formula & space group & case & method & cell volume per atom [Å³/atom] \\
\hline
ZrTiSe2S2 & P2/m & - & LDA & 20.5 \\
PbHgS2 & No. 115 & at 1.5 GPa & rVV10 & 30.7 \\
Cu3AsSe4 & No. 215 & - & HSE06 & 21.6 \\
Cd3Zn2SSe4 & No. 44 & - & r2SCAN & 25.6 \\
AlIn3As4 & No. 160 & - & r2SCAN+D4 & 26.7 \\
Sn2SiC3 & Imm2 & - & r2SCAN & 13.9 \\
Cd5ZnO6 & No. 155 & - & PBEsol & 14.5 \\
Ga4As2BiP & I-4 & -0.8% biaxial strain in the (110) plane & AM05 & 24.3 \\
Ga3BN4 & No. 8 & - & r2SCAN & 10.0 \\
BeHg2Zn2Se5 & I-4m2 & - & r2SCAN & 24.0 \\
AlNiRuHf & No. 216 & - & HSE06 & 14.5 \\
Ca2Pb3O8 & C2/m & at 15 GPa & PET-OMAD-S (machine-learned potential) & 13.5 \\